[LDA] isoferroplatinum (FePt3) (remark: not the ground state): magnetization M = 1.0 μB/atom [measured: FePt3 (disordered fcc, Fm-3m): saturation moment per atom = 1 μB (disordered by cold working, low temperature)]
[MACE-MPA-0 (machine-learned potential)] Al2InF9 [P4/mmm]: volume = 15 Å³ per atom
[LDA] MnSc2S4Cl2 [I4/mmm]: volume = 26 Å³ per atom
[PBEsol] hexagonal close-packed La: lowest optical phonon frequency at Γ (imaginary shown as negative) = 34.09 cm⁻¹